Within transition-state theory on rev-vdW-DF2//r2SCAN+rVV10, the reaction Ga(CH3)2* → GaCH3* + CH3* (decomposition of an adsorbed fragment; the group's CH3 moves to a surface Ge atom that is three or more bonds from its site, and its Ga atom bonds to a surface Ge atom that is two bonds from its site) at the two atoms of one dimer (Ge-Ga(CH3)2 and Ge-CH3) on Ge(001) 2×1 surface without co-adsorbates (2.56 nm² cell) (remark: r2SCAN+rVV10 missed its lab check on barriers; may be too high, as neighbouring dimers tilt alike at a saddle) is found to have a log10 k (k in s⁻¹) at 300 °C of 7.8, a log10 k (k in s⁻¹) at 400 °C of 8.5 and a log10 k (k in s⁻¹) at 500 °C of 8.9.

The reaction CH3* + H* → CH4(g) (recombinative desorption) at facing atoms of two dimer rows (Si-CH3 and Ge-H) on otherwise H-covered Si(001)-2×1 (2.36 nm² cell) was studied in transition-state theory on HSE06-D3(BJ)//r2SCAN+rVV10 (remark: r2SCAN+rVV10 missed its lab check on barriers), where its log₁₀ k at 400 °C (barrier crossing, k in s⁻¹) equals -7.9, its log₁₀ k at 600 °C (barrier crossing, k in s⁻¹) equals -3.1, its log₁₀ k at 800 °C (barrier crossing, k in s⁻¹) equals -0.2 and its log₁₀ k at 1000 °C (barrier crossing, k in s⁻¹) equals 1.9.

The etch step (*N)2(*NH)Si(OCH3) + HF(g) + H2O(g) → (*N)2SiF(OCH3)···*NH2 + H2O(g) (HF adding across the Si-N back bond (to *NH), with H2O as the proton's relay) on β-Si3N4(0001) (NH2: 6.0 nm⁻², NH: 6.0 nm⁻²) (1.50 nm² cell) was studied in transition-state theory on HSE06-D3(BJ)//r2SCAN+rVV10 (remark: r2SCAN+rVV10 missed its lab check on barriers; the products lie above the transition state), where its common logarithm of the rate coefficient in s⁻¹ for crossing the barrier from the adsorbed state at 25 °C equals -10.8, its common logarithm of the rate coefficient in s⁻¹ for crossing the barrier from the adsorbed state at 250 °C equals -0.8 and its common logarithm of the rate coefficient in s⁻¹ for crossing the barrier from the adsorbed state at 600 °C equals 4.6.

Within transition-state theory on HSE06-D3(BJ)//r2SCAN+rVV10, the reaction O-H* + AlCl3 → O-AlCl2* + HCl (first ligand exchange) on hydroxyl-covered β-Ga2O3(010) surface bearing 5.8 terminal and 5.8 bridging OH groups nm⁻² (1.37 nm² cell) (remark: r2SCAN+rVV10 missed its lab check on barriers; a lower path may exist; the products lie above the transition state; the saddle may be that of another motion) is found to have a common logarithm of the rate constant in s⁻¹ for going from an intermediate over the barrier at 100 °C of -0.7, a common logarithm of the rate constant in s⁻¹ for going from an intermediate over the barrier at 200 °C of 2.4, a common logarithm of the rate constant in s⁻¹ for going from an intermediate over the barrier at 300 °C of 4.5 and a common logarithm of the rate constant in s⁻¹ for going from an intermediate over the barrier at 400 °C of 5.9.

The ligand transfer O* + TaF5 → O-TaF4* + F*, which hands F to a top In atom (originally bonded to 5 O) on bare bixbyite In2O3(111) surface (1.78 nm² cell) was studied in transition-state theory on ωB97M-V//r2SCAN+rVV10 (remark: not checked against measurements; a higher saddle may lie on the way; the barrier may be largely the molecule's release from another site; the ligand ends on another atom), where its log10 of the unimolecular rate constant in s⁻¹ at 150 °C, adsorbed state to transition state equals -1.2, its log10 of the unimolecular rate constant in s⁻¹ at 250 °C, adsorbed state to transition state equals 1.7 and its log10 of the unimolecular rate constant in s⁻¹ at 350 °C, adsorbed state to transition state equals 3.6.

Within transition-state theory on HSE06-D3(BJ)//r2SCAN+rVV10, the reaction O-H* + O-Sn(NMe2)3* → (O)2Sn(NMe2)2* + HNMe2 (later ligand exchange; following O-H* + Sn(NMe2)4 → O-Sn(NMe2)3* + HNMe2; the grafted Sn is bonded to two O and one OH of the surface) on hydroxylated monoclinic HfO2(001), with 7.6 bridging OH per nm² (1.06 nm² cell) (remark: r2SCAN+rVV10 missed its lab check on barriers) is found to have a log₁₀ k at 100 °C (barrier crossing, k in s⁻¹) of 8.1, a log₁₀ k at 200 °C (barrier crossing, k in s⁻¹) of 9.1, a log₁₀ k at 300 °C (barrier crossing, k in s⁻¹) of 9.7 and a log₁₀ k at 400 °C (barrier crossing, k in s⁻¹) of 10.1.

The etch step (*O)(*Si)(*SiF)SiF + HF(g) → (*O)(*Si)SiF2 + *SiHF (HF breaking the Si-Si dimer bond; O inserted in one of its back bonds) on Si(100)-(2×1), with one F on each dimer atom (1.18 nm² cell) was studied in transition-state theory on HSE06-D3(BJ)//r2SCAN+rVV10 with a ωB97M-V cluster correction (remark: r2SCAN+rVV10 missed its lab check on barriers), where its common logarithm of the rate coefficient in s⁻¹ for crossing the barrier from the adsorbed state at 25 °C equals -15.7 and its common logarithm of the rate coefficient in s⁻¹ for crossing the barrier from the adsorbed state at 250 °C equals -3.7.

The reaction NH3 → NH2* + H* (dissociative adsorption) on adsorbate-free InAs(110) (1.57 nm² cell) was studied in transition-state theory on RPBE//r2SCAN+rVV10 (remark: r2SCAN+rVV10 missed its lab check on barriers), where its log10 of the rate coefficient in s⁻¹ for crossing the barrier out of the adsorbed state at 400 °C equals -0.5.